## amorphous SiO2 with 4.1 OH/nm², reaction O-H* + Mo(PhEt)2 → O-Mo(PhEt)(PhEt·H)* (Mo(PhEt)2 = bis(ethylbenzene)molybdenum) at a full inhibitor layer of trimethoxy(propyl)silane (bound by Si(nPr)(OMe)3 + H* → SiC5H13O2* + CH4O; 2.8 per nm²), less one molecule per cell,, 1.45 nm² cell, gas at 10 Pa
transition-state theory on rev-vdW-DF2//r²SCAN+rVV10 results
remark: not checked against measurements; a spectator ligand has slipped on or left its metal; an unconfirmed saddle; one patch of a glass that a learned potential made; the product can fall back, so it assumes a further step that takes 1 s; the slab has a lower form; with estimated vibrations
log10 of the net turnover frequency in s⁻¹ at 150 °C, neglecting competing reactions: -22.1
log10 of the net turnover frequency in s⁻¹ at 250 °C, neglecting competing reactions: -20.9
log10 of the net turnover frequency in s⁻¹ at 350 °C, neglecting competing reactions: -20.1

## OH- and NH-terminated β-Si3N4(0001) (6.0 OH/nm², 6.0 NH/nm²), reaction O-[C3H9Si]* + MoO2Cl2 → O-MoOCl2(O[C3H9Si])* at a full inhibitor layer of (dimethylamino)trimethylsilane (bound by SiMe3(NMe2) + H* → SiC3H9* + C2H7N; 2.0 per nm²), less one molecule per cell,, 1.50 nm² cell, gas at 10 Pa
transition-state theory on HSE06-D3(BJ)//r²SCAN+rVV10 results
remark: not checked against measurements; an unconfirmed saddle; the slab has a lower form; with estimated vibrations
log10 of the net turnover frequency in s⁻¹ at 250 °C, neglecting competing reactions: -18.2
log10 of the net turnover frequency in s⁻¹ at 400 °C, neglecting competing reactions: -14.2
log10 of the net turnover frequency in s⁻¹ at 550 °C, neglecting competing reactions: -11.6